{"formula": "TaCo2B2", "sg": "I4/mmm", "xc": "revTPSS", "calculated band gap [eV]": 0.0}